Crystal	Symmetry	Case	lab value	Theory	Remark	Result
tetragonal MoO₆Te	No. 127	under 10 GPa	-	PBEsol	doubtful	hole effective mass (harmonic mean over directions) 1.737 m_e
CdMoO₆Te	-	two-dimensional (2D) nanosheet	-	r2SCAN	-	hole effective mass (harmonic mean over directions) 3.622 m_e
Cs2SrV4O12	P4/mmm	-1.5% uniaxial strain along [001]	-	GLLB-SC	doubtful	hole effective mass (harmonic mean over directions) 3.277 m_e
orthorhombic silicon dioxide	No. 46	(001) plane strained biaxially by -0.8%	-	GLLB-SC	doubtful	hole effective mass (harmonic mean over directions) 4.170 m_e
hexagonal LiORb	No. 194	-	-	optB88-vdW	-	hole effective mass (harmonic mean over directions) 1.510 m_e; VRH shear modulus G 30.57 GPa; E_VRH 74.80 GPa; elastic stiffness coefficient c11 92.24 GPa; elastic stiffness coefficient c12 26.93 GPa
hexagonal scandium mononitride	No. 194	(0001) plane strained biaxially by +0.75%	-	GLLB-SC	-	hole effective mass (harmonic mean over directions) 0.390 m_e
smithsonite (ZnCO3)	R-3c	-	-	PBEsol	-	hole effective mass (harmonic mean over directions) 1.659 m_e
GeSSb₂Te₃	-	two-dimensional (2D) nanosheet, uniaxial strain of +1.5% in the sheet plane, transverse to the shortest primitive vector	-	PBEsol	doubtful: the k-points may have missed a band edge, or a crossing of bands	hole effective mass (harmonic mean over directions) 0.182 m_e
zinc-blende GaAs	F-43m	-	hole mass = 0.45 m_e (valence band mass)	PBEsol+D3	-	hole effective mass (harmonic mean over directions) 0.071 m_e
orthorhombic ordered Ba₀.₅Sr₀.₅ZrO₃	No. 38	(001) plane strained biaxially by -1%	-	PBEsol	doubtful	hole effective mass (harmonic mean over directions) 1.255 m_e
tetragonal ordered Hf₀.₅Zr₀.₅O₂	No. 125	-	-	PBEsol	doubtful	hole effective mass (harmonic mean over directions) 2.182 m_e
InGa4P5	R3m	at 1.5 GPa	-	PBE	-	hole effective mass (harmonic mean over directions) 0.236 m_e
hexagonal AsBeLi	No. 194	-	-	PBEsol+D3	-	hole effective mass (harmonic mean over directions) 0.355 m_e
orthorhombic KLaO₆Ti₂	No. 25	with the lattice vectors of KLaHf₂O₆	-	PBEsol	doubtful	hole effective mass (harmonic mean over directions) 1.578 m_e
monoclinic AgAuBi₂K₄	No. 12	(100) plane strained biaxially by -1%	-	r2SCAN	-	hole effective mass (harmonic mean over directions) 1.291 m_e; E(ε) − E(0) 0.607 meV atom⁻¹; half-trace of the in-plane stress tensor (compression negative) -0.266 GPa
trigonal CdMgO₆Zn₄	No. 156	-	-	PBEsol	-	hole effective mass (harmonic mean over directions) 0.545 m_e